| crystal | space group | theory | result |
|---|---|---|---|
| AgAlSnSe4 | I-4 | AMSET without the carriers' screening of phonons (r2SCAN's bands fitted to HSE06's, with spin-orbit coupling) | relative contribution of polar optical phonons to hole scattering in the pure crystal at 600 K 91 %; thermoelectric power factor (PF) anisotropy ratio, best/worst axis, with hole doping optimized for the best axis (AMSET, T = 600 K) 1.0; AMSET best-axis power factor S²σ at optimal hole doping at 600 K 7.6 μW/(cm K²); AMSET-predicted p-type electrical conductivity at a carrier density of 10¹⁹ cm⁻³ and T = 600 K 6 S/cm; μp from AMSET at 600 K and 10¹⁹ holes/cm³ 4 cm2/V·s |
| orthorhombic CuV₂ | Immm | r2SCAN | ΔHf 0.14 eV atom⁻¹ |